Calculated properties

crystal	system	functional	remark	EB(Cu 2p3/2) (EF = 0, calibrated to one experimental line) [eV]	copper 2p3/2 core-electron binding energy shift (ΔCEBE) from the same level in the substrate [eV]	Cu 2p3/2 initial-state shift vs. the substrate line [eV]	final-state (screening) contribution to the Cu 2p3/2 binding energy shift from the substrate line [eV]
bare Cu(111)	surface Cu atom (bonded to 9 Cu, and to Mo of the adsorbate; 0.1 Å below the adsorbate-free surface's top heavy atom; Cu-Cu 2.42 to 2.58 Å, Cu-adsorbate Mo 2.39 Å) beside the adsorbed product of the step MoO2Cl2 → MoOCl2* + O*, coverage 1.14 per nm²	r2SCAN ΔSCF on r2SCAN+rVV10 geometries	its lab check passed, but had no case like this; not fully relaxed in its magnetic state; the product may have lower forms	932.98	0.18	0.52	-0.34